Calculated properties

compound	functional	interfacial energy [J/m2]
TiAl on AlAs(001)	r²SCAN	0.640
Mo5Si3 on Si(111)	r²SCAN	1.43
ScSi on CdTe(001)	r²SCAN	0.397
PtSi in contact with AlGaSb$_{2}$(001)	r²SCAN	0.369
Pd in contact with InP(001)	r²SCAN	-1.77
Pt$_{2}$Ge in contact with ZnSe(001)	r²SCAN	1.10
Li in contact with ZnTe(001)	r²SCAN	-3.26
C$_{49}$-TiSi$_{2}$ in contact with Ge(110)	r²SCAN	1.17